[r²SCAN] orthorhombic Nb2TiSi6 (001) surface (C222), 6.6 Å thick layer: D(E) averaged from about 0.2 eV below to about 0.2 eV above EF = 0.874 states/eV per atom
[N12] tetragonal AlPt2Hf2Sb (I-42d): formation energy = -0.90 eV/atom
[r²SCAN] Hg3STe2 (Imm2), (010) surface, 20.1 Å film (remark: doubtful: the gap is so narrow that the bands may be crossed or inverted): calculated smallest valence-to-conduction band gap at the same k-point = 0.138 eV
[r²SCAN] orthorhombic Cu2LaSb2 (Cmme): D(E) averaged from about 0.4 eV below to about 0.4 eV above EF = 0.268 states/eV per atom